DFT results

Q: What does r²SCAN on HSE06 geometries give for an Au atom occupying a Ge lattice site in rutile GeO2 (P42/mnm) (charge 0, spin 1/2, about C2h symmetry, nucleus: Au with 6 O at 1.96 to 2.10 Å, part of the defect and with the most spin)?
A: The Voronoi spin population of the atom is 0.433 electrons.

Q: What does HSE06 give for the complex formed by a F atom occupying an O lattice site and a La atom occupying a Hf lattice site in zircon-type HfSiO4 (charge -1, spin 1/2, about Cs symmetry, nucleus: Hf with 7 O at 2.07 to 2.22 Å and 1 F at 2.37 Å, 3.31 Å from the atom with the most spin) (remark: this charge is never the stable one)?
A: The Voronoi spin population of the atom is 0.015 electrons, the local p-channel spin population (PAW-sphere projection) is 0.001 electrons and the d-projected spin magnetization within the atom's PAW sphere is 0.016 electrons.

Task: estimate the r²SCAN on HSE06 geometries result for P on In's site next to a vacancy of In in zinc-blende InP (F-43m) (charge 0, spin 1/2, about Cs symmetry, nucleus: P with 4 In at 2.56 to 2.58 Å, 4.07 Å from the atom with the most spin, mean of 2 alike) (remark: a lower, rearranged state exists).
Answer: Voronoi spin population of the atom 0.044 electrons

Task: estimate the DD-PBE0 on HSE06 geometries result for the complex formed by a Hf atom occupying an Al lattice site and an Al vacancy defect in α-Al2O3 (R-3c) (charge -3, spin 1/2, about C1 symmetry, nucleus: Al with 6 O at 1.86 to 1.95 Å, part of the defect, 3.58 Å from the atom with the most spin).
Answer: Voronoi spin population of the atom 0.001 electrons

Task: estimate the PBEsol on HSE06 geometries result for N on O's site next to a vacancy of O in ZrSiO4 (I41/amd) (charge 0, spin 1/2, about Cs symmetry, nucleus: Si with 4 O at 1.63 to 1.65 Å, 5.54 Å from the atom with the most spin) (remark: this charge is never the stable one).
Answer: Voronoi spin population of the atom 0.003 electrons

Task: estimate the HSE06 result for an Ag atom occupying a Hf lattice site in monoclinic HfO2 (charge +2, spin 1/2, about C1 symmetry, nucleus: Hf with 7 O at 2.02 to 2.24 Å, 2.15 Å from the atom with the most spin).
Answer: Voronoi spin population of the atom -0.011 electrons, s-projected spin magnetization within the atom's PAW sphere -0.001 electrons, local p-channel spin population (PAW-sphere projection) -0.001 electrons and d-projected spin magnetization within the atom's PAW sphere -0.011 electrons

Q: What does DD-PBE0 on HSE06 geometries give for C on O's site next to C on O's site in HfZrO4 (Pc) (polar orthorhombic phase, Hf and Zr in alternate (001) planes, charge -1, spin 1/2, on the O site with 2 Hf and 2 Zr at a mean 2.19 Å and the O site with 2 Hf and 2 Zr at a mean 2.19 Å, about C1 symmetry, nucleus: Hf with 6 O at 2.04 to 2.42 Å and 1 C at 2.56 Å, 2.56 Å from the atom with the most spin) (remark: this charge is never the stable one)?
A: The Voronoi spin population of the atom is 0.056 electrons.

Task: estimate the r²SCAN on HSE06 geometries result for the complex formed by an Y atom occupying an Al lattice site and an Al vacancy defect in AlN (charge 0, spin 3/2, about Cs symmetry, nucleus: Y with 5 N at 2.15 to 2.61 Å, part of the defect, 4.28 Å from the atom with the most spin).
Answer: Voronoi spin population of the atom 0.000 electrons

Q: What does PBEsol on HSE06 geometries give for Ag on Si's site in 3C-SiC (F-43m) (3C polytype, charge +1, spin 1, about C3v symmetry, nucleus: Si with 4 C at 1.88 to 1.89 Å, 1.88 Å from the atom with the most spin, mean of 3 alike)?
A: The Voronoi spin population of the atom is 0.005 electrons.

Q: What does r²SCAN on HSE06 geometries give for the complex formed by substitutional Zn and the Co interstitial in Si (charge 0, spin 1/2, about Cs symmetry, nucleus: Si with 3 Si at 2.33 to 2.35 Å, 1 Co at 2.59 Å and 1 Zn at 2.60 Å, 2.59 Å from the atom with the most spin) (remark: the ground state is unsure; may be spin-contaminated)?
A: The Voronoi spin population of the atom is -0.167 electrons.

Task: estimate the r²SCAN on HSE06 geometries result for Au on C's site in C (Fd-3m) (charge -2, spin 1/2, about Cs symmetry, nucleus: C with 3 C at 1.47 to 1.50 Å and 1 Au at 1.91 Å, 3.07 Å from the atom with the most spin, mean of 2 alike).
Answer: Voronoi spin population of the atom 0.054 electrons

Q: What does DD-PBE0 on HSE06 geometries give for S on P's site next to a vacancy of Ga in zinc-blende GaP (F-43m) (charge -1, spin 1/2, about Cs symmetry, nucleus: Ga with 4 P at 2.37 to 2.41 Å, 2.37 Å from the atom with the most spin, mean of 2 alike)?
A: The Voronoi spin population of the atom is 0.026 electrons.